Computed values

| formula | case | functional | remark | result |
|---|---|---|---|---|
| sandwich of non-crystalline Al2O3 between molybdenum (110) slabs enriched in oxygen by 6.2 atoms per nm² | O atom (bonded to 3 Al at 1.95 to 2.02 Å and 2 Mo at 2.41 to 2.50 Å; 2.7 Å from the defect's centre; 2.2 Å into the amorphous Al2O3 from the electrode's outer plane) at an O vacancy (1.2 Å outside the electrode's outer plane) in a stack | PBEsol ΔSCF on r²SCAN geometries | atoms' shifts narrowly missed their lab check; one small model of the interface; the stack has a lower, rebuilt form; the oxide's binding energies are probably too high | EB(O 1s) relative to EF, calibrated to one measured peak 530.77 eV |
| Al2O3 (amorphous, 7.2 surface OH per nm²) | surface O atom (bonded to 2 H and Al; donating an H bond to O; 0.7 Å below the adsorbate-free surface's top heavy atom) beside reacted HF (split into F (on Al) and H (on O)), surface coverage 0.90 nm⁻² | HSE06 ΔSCF on r²SCAN+rVV10 geometries | its lab check passed, but had no case like this; one small patch, and a learned potential made the glass; the surface is metastable, as it has a lower form; other products may be lower | O 1s XPS peak position on a binding-energy scale zeroed at the adsorbate-free surface's vacuum level and calibrated with one measured line 539.32 eV; O 1s binding energy shift relative to the substrate peak 3.33 eV |
| orthorhombic-phase Hf0.5Zr0.5O2 layer contacted on both sides by W(001), with oxygen added at 6.0 atoms nm⁻² | O atom (bonded to 2 Hf at 2.06 to 2.18 Å and 1 W at 2.09 Å; 2.0 Å from the defect's centre; 2.1 Å into the orthorhombic Hf0.5Zr0.5O2 from the electrode's outer plane that the polarization points away from) at an O vacancy (3.9 Å into the orthorhombic Hf0.5Zr0.5O2 from the electrode's outer plane that the polarization points away from) in a stack | r²SCAN ΔSCF | atoms' shifts narrowly missed their lab check; one small model of the interface; the stack has a lower, rebuilt form; includes a wider rearrangement of the stack; the oxide's binding energies are probably too high | EB(O 1s) relative to EF, calibrated to one measured peak 530.05 eV |
| bare β-Si3N4(0001) | O atom (bonded to O, and to N of the surface) of intact adsorbed O2, coverage 0.67 per nm² | HSE06 ΔSCF on r²SCAN+rVV10 geometries | its lab check passed, but had no case like this; the surface is metastable, as it has a lower form; at best metastable, as a reacted form is lower; less sure, as electrons probably drifted into a level that the hole pulls down | O 1s XPS peak position on a binding-energy scale zeroed at the adsorbate-free surface's vacuum level and calibrated with one measured line 539.84 eV |
| SiO2 (amorphous, Si-CH3 coverage 4.1 nm⁻²) | O atom (bonded to C and Hf; one of 3 alike) of intact adsorbed Hf(OMe)4, surface coverage 0.69 nm⁻² | r²SCAN ΔSCF on r²SCAN+rVV10 geometries | its lab check passed, but had no case like this; one small patch, and a learned potential made the glass | O 1s XPS peak position on a binding-energy scale zeroed at the adsorbate-free surface's vacuum level and calibrated with one measured line 536.48 eV; O 1s binding energy shift relative to the substrate peak -0.85 eV; initial-state component of the O 1s binding energy shift with respect to the substrate line -0.35 eV; final-state term of ΔEB(O 1s) relative to the substrate peak -0.50 eV |
| ZnO(0001) (wurtzite, hydroxylated, 5.6 bridging OH/nm²) | surface O atom (bonded to H and Zn, and to Zn of the adsorbate; 0.6 Å above the adsorbate-free surface's top heavy atom) beside the adsorbed product of the step O-ZnEt* + O3 → O-Zn(OOOEt)* (earlier: ZnEt2 binds at O-H and loses Et as C2H6), surface coverage 0.92 nm⁻² | HSE06 ΔSCF on r²SCAN+rVV10 geometries | its lab check passed, but had no case like this; the slab has an unscreened polarization field; the slab's own field lowers the top's lines by roughly 0.2 eV against the substrate's; the product may have lower forms | O 1s XPS peak position on a binding-energy scale zeroed at the adsorbate-free surface's vacuum level and calibrated with one measured line 534.93 eV; O 1s binding energy shift relative to the substrate peak 1.82 eV |
| TiN(001)/HfO2(010)/TiN(001) heterostructure with HfO2 in the monoclinic phase | O atom (bonded to 1 Ti at 1.79 Å and 1 Hf at 1.99 Å with an angle of 148°; bonded to the added Ti; 4.2 Å into the monoclinic HfO2(010) from the electrode's outer plane) at Ti on Hf's site (3.3 Å into the monoclinic HfO2(010) from the electrode's outer plane) in a stack | PBEsol ΔSCF on r²SCAN geometries | atoms' shifts narrowly missed their lab check; one small model of the interface; the stack has a lower, rebuilt form; includes a wider rearrangement of the stack; the oxide's binding energies are probably too high | EB(O 1s) relative to EF, calibrated to one measured peak 530.95 eV |
| hydroxylated m-ZrO2(-111) at a bridging OH coverage of 4.5 nm⁻² | surface O atom (bonded to 3 Zr, and to Mo of the adsorbate; 0.8 Å below the adsorbate-free surface's top heavy atom) beside intact adsorbed MoO2Cl2, surface coverage 0.75 nm⁻² | PBEsol ΔSCF on r²SCAN+rVV10 geometries | its lab check passed, but had no case like this; a bond of the surface opens | O 1s XPS peak position on a binding-energy scale zeroed at the adsorbate-free surface's vacuum level and calibrated with one measured line 535.38 eV; O 1s binding energy shift relative to the substrate peak 0.55 eV |
| amorphous SiO2 between Pt(111) electrodes | O atom (bonded to 2 Si at 1.61 to 1.62 Å with an angle of 169°; 4.9 Å into the amorphous SiO2 from the electrode's outer plane) in a stack | LAK ΔSCF on r²SCAN geometries | atoms' shifts narrowly missed their lab check; one small model of the interface; the stack has a lower, rebuilt form; the oxide's binding energies are probably too high | EB(O 1s) relative to EF, calibrated to one measured peak 532.46 eV |
| Ru(0001) slab with an ordered (2×2) overlayer of O adatoms in threefold hcp positions (¼ monolayer) | O atom (in CH3O3S; bonded to S, and to Ru of the surface; one of 3 alike) of reacted MeSO3H (split into CH3O3S (on Ru) and H (on O)), surface coverage 0.99 nm⁻² | PBEsol ΔSCF on r²SCAN+rVV10 geometries | its lab check passed, but had no case like this; other products may be lower | EB(O 1s) (EF = 0, calibrated to one experimental line) 532.22 eV |
| bare Mo(110) | O atom (bonded to H and C, and to 2 Mo of the surface) of intact adsorbed iPrOH, coverage 0.89 per nm² | r²SCAN ΔSCF on r²SCAN+rVV10 geometries | - | EB(O 1s) (EF = 0, calibrated to one experimental line) 533.73 eV |
| (2×2) phase of fcc-site O on Ir(111) at 1/4 ML coverage | surface O atom (bonded to Ir, and to C of the adsorbate; 0.8 Å above the adsorbate-free surface's top heavy atom) beside reacted dicobalt hexacarbonyl tert-butylacetylene (split into C10H10Co2O4 (on Ir), CO (on Ir and O) and CO2 (with O from the slab, with no bond to the surface)), surface coverage 0.98 nm⁻² | r²SCAN ΔSCF on r²SCAN+rVV10 geometries | its lab check passed, but had no case like this; other products may be lower | EB(O 1s) (EF = 0, calibrated to one experimental line) 530.25 eV |
| hydroxylated anatase TiO2(001), with 4.7 terminal OH per nm² | surface O atom (bonded to H and 2 Ti, and to Ti of the adsorbate; 1.2 Å below the adsorbate-free surface's top heavy atom) beside the adsorbed product of the step O-Ti(OiPr)3* + H2O → O-Ti(OH)(OiPr)2* + iPrOH (earlier: Ti(OiPr)4 binds at O-H and loses OiPr as iPrOH), coverage 0.78 per nm² | HSE06 ΔSCF on r²SCAN+rVV10 geometries | its lab check passed, but had no case like this; the real surface's full reconstruction is left out; the product may have lower forms | O 1s XPS peak position on a binding-energy scale zeroed at the adsorbate-free surface's vacuum level and calibrated with one measured line 537.32 eV; O 1s binding energy shift relative to the substrate peak 1.56 eV |
| HfO2 (amorphous, 6.7 surface OH per nm²) | surface O atom (bonded to 2 Hf, and to O of the adsorbate; 2.2 Å below the adsorbate-free surface's top heavy atom) beside adsorbed atomic O, surface coverage 0.84 nm⁻² | r²SCAN ΔSCF on r²SCAN+rVV10 geometries | its lab check passed, but had no case like this; one small patch, and a learned potential made the glass; a bond of the surface opens; less sure, as electrons probably drifted into a level that the hole pulls down | O 1s XPS peak position on a binding-energy scale zeroed at the adsorbate-free surface's vacuum level and calibrated with one measured line 536.33 eV; O 1s binding energy shift relative to the substrate peak 1.98 eV; final-state term of ΔEB(O 1s) relative to the substrate peak 0.23 eV |
| (111) surface of TiN with a full oxygen overlayer where the next nitrogen layer would lie and hydrogen on every third oxygen atom | surface O atom (bonded to H and 3 Ti; level with the surface's top heavy atom; one of 4 alike) | RPBE ΔSCF on r²SCAN+rVV10 geometries | its lab check passed, but had no case like this; an idealized termination | EB(O 1s) (EF = 0, calibrated to one experimental line) 532.45 eV |
| amorphous Al2O3 layer between (001)-oriented TaN electrodes with an additional 4.8 oxygen atoms per square nanometre | O atom (bonded to 3 Al at 1.81 to 1.86 Å; 5.1 Å into the amorphous Al2O3 from the electrode's outer plane) in a stack | r²SCAN ΔSCF | atoms' shifts narrowly missed their lab check; one small model of the interface; the stack has a lower, rebuilt form; the oxide's binding energies are probably too high | EB(O 1s) relative to EF, calibrated to one measured peak 532.20 eV |
| bare Ge(100), with buckled dimers (p(2×2)) | O atom (bonded to C, and to Ge of the surface; accepting an H bond from O) of intact adsorbed acetylacetone (enol), coverage 0.78 per nm² | HSE06 ΔSCF on r²SCAN+rVV10 geometries | - | O 1s XPS peak position on a binding-energy scale zeroed at the adsorbate-free surface's vacuum level and calibrated with one measured line 535.90 eV |
| amorphous InGaZnO4 with 6.9 OH per nm² | surface O atom (bonded to Ga and In, and to Ga of the adsorbate; 0.4 Å below the adsorbate-free surface's top heavy atom) beside the adsorbed product of the step O-GaEt2* + H2O → O-GaEt(OH)* + C2H6 (earlier: GaEt3 binds at O-H and loses Et as C2H6), coverage 0.86 per nm² | r²SCAN ΔSCF on r²SCAN+rVV10 geometries | its lab check passed, but had no case like this; one small patch, and a learned potential made the glass; the surface is metastable, as it has a lower form; the product may have lower forms | O 1s XPS peak position on a binding-energy scale zeroed at the adsorbate-free surface's vacuum level and calibrated with one measured line 534.99 eV; O 1s binding energy shift relative to the substrate peak 0.45 eV; initial-state component of the O 1s binding energy shift with respect to the substrate line 0.06 eV; final-state term of ΔEB(O 1s) relative to the substrate peak 0.39 eV |
| clean Rh(111) surface | O atom (bonded to 3 Rh of the surface) of reacted N2O (split into N2 (on Rh) and O (on Rh)), surface coverage 1.01 nm⁻² | PBEsol ΔSCF on r²SCAN+rVV10 geometries | other products may be lower | EB(O 1s) (EF = 0, calibrated to one experimental line) 530.15 eV |
| pristine p(2×2)-reconstructed Si(100) with buckled dimers | O atom (bonded to H and C) of intact adsorbed acetic acid, surface coverage 0.85 nm⁻² | PBEsol ΔSCF on r²SCAN+rVV10 geometries | - | O 1s XPS peak position on a binding-energy scale zeroed at the adsorbate-free surface's vacuum level and calibrated with one measured line 537.20 eV |
| gaseous silanol (SiH3(OH)) | O atom (bonded to H and Si), one molecule in free space | HSE06 ΔSCF on r²SCAN+rVV10 geometries | - | O 1s core-electron binding energy (CEBE) relative to vacuum after calibration to a single measured line 538.95 eV; ΔEB(O 1s) relative to O bound to 2 H in H2O(g) -0.95 eV |
| clean C54 TiSi2(001) surface | O atom (bonded to H and C, and to Ti of the surface) of intact adsorbed CF3COOH, surface coverage 0.64 nm⁻² | PBEsol ΔSCF on r²SCAN+rVV10 geometries | its lab check passed, but had no case like this; the thin slab distorts; the surface is metastable, as it has a lower form | EB(O 1s) (EF = 0, calibrated to one experimental line) 534.20 eV |
| clean (100)-oriented MgO surface | O atom (bonded to H and C, and to Mg of the surface) of intact adsorbed HCOOH, surface coverage 0.71 nm⁻² | HSE06 ΔSCF on r²SCAN+rVV10 geometries | at best metastable, as a reacted form is lower | O 1s XPS peak position on a binding-energy scale zeroed at the adsorbate-free surface's vacuum level and calibrated with one measured line 537.14 eV; O 1s binding energy shift relative to the substrate peak 3.45 eV |
| clean Cu(111) surface | O atom (bonded to C, and to Cu of the surface; accepting an H bond from O) of intact adsorbed acetylacetone (enol), surface coverage 1.14 nm⁻² | r²SCAN ΔSCF on r²SCAN+rVV10 geometries | its lab check passed, but had no case like this | EB(O 1s) (EF = 0, calibrated to one experimental line) 531.33 eV |
| gaseous trifluoroacetylacetone (enol) (Htfac) | O atom (bonded to H and C; donating an H bond to O), isolated molecule | PBEsol ΔSCF on r²SCAN+rVV10 geometries | - | O 1s core-electron binding energy (CEBE) relative to vacuum after calibration to a single measured line 539.59 eV; ΔEB(O 1s) relative to O bound to 2 H in H2O(g) -0.31 eV |
| clean Al(111) surface | O atom (in C8H10O2Ru; bonded to C; one of 2 alike) of the adsorbed product of the step Ru(dmbd)(CO)3 → Ru(dmbd)(CO)2* + CO* (dmbd = 2,3-dimethylbutadiene), surface coverage 0.91 nm⁻² | RPBE ΔSCF on r²SCAN+rVV10 geometries | its lab check passed, but had no case like this; the product may have lower forms | EB(O 1s) (EF = 0, calibrated to one experimental line) 532.75 eV |
| fluorinated rutile-type GeO2(110) with 5.6 F/nm² in on-top sites and 5.6 F/nm² in bridge sites | - | r²SCAN ΔSCF on r²SCAN+rVV10 geometries | its lab check passed, but had no case like this | O 1s binding energy (interior line, about 6 Å deep, referenced to the vacuum level, calibrated to one measured line) 539.31 eV |
| AlN(0001) with 75% NH2 and 25% NH3 on the top-layer Al sites | O atom (in C2H3O2, which has no bond to the surface; bonded to C; accepting 2 H bonds from N; one of 2 alike) of reacted acetic acid (split into C2H3O2 (with no bond to the surface) and H (on N)), surface coverage 1.00 nm⁻² | PBEsol ΔSCF on r²SCAN+rVV10 geometries | its lab check passed, but had no case like this; the slab has an unscreened polarization field; the slab's own field lowers the top's lines by roughly 0.55 eV against the substrate's; other products may be lower | O 1s XPS peak position on a binding-energy scale zeroed at the adsorbate-free surface's vacuum level and calibrated with one measured line 534.68 eV |
| monoclinic HfO2(001) sandwiched between TaC(001) electrodes | O atom (bonded to 2 Hf at 1.92 to 1.96 Å with an angle of 110°; 2.4 Å into the monoclinic HfO2(001) from the electrode's outer plane) in a stack | PBEsol ΔSCF on r²SCAN geometries | atoms' shifts narrowly missed their lab check; one small model of the interface; the oxide's binding energies are probably too high | EB(O 1s) relative to EF, calibrated to one measured peak 530.68 eV |